Calculated properties

* an O vacancy with added Se near the interface of amorphous Al2O3 on amorphous InGaZnO4, 0.2 Å into the amorphous InGaZnO4 from interface 1: HISS (remark: one site in one model; the passivant doesn't stay bonded at the defect; includes a wider rearrangement of the stack; an unsure charge correction; its depth differs with its charge; the same calculation in HSE06 missed its lab check) Fermi level above the amorphous InGaZnO4 VBM at which charge states +6 and +4 have equal formation energy 1.47 eV
* interstitial Zn near the interface of a-SiO2 on a-InGaZnO4 (interface model 2), 0.7 Å into the amorphous SiO2 from interface 1, bonded to 4 O at charge +2, bonded to 4 O at charge 0: DFT-HSE06 (remark: one site in one model; a metastable level; includes a wider rearrangement of the stack; this method missed its lab check) Fermi level above the amorphous InGaZnO4 VBM at which charge states +1 and 0 have equal formation energy 2.00 eV, CTL (+1/0) depth below the a-InGaZnO4 CBM 0.62 eV, Fermi level above the amorphous SiO2 VBM at which charge states +1 and 0 have equal formation energy 3.43 eV, CTL (+1/0) depth below the a-SiO2 CBM 4.04 eV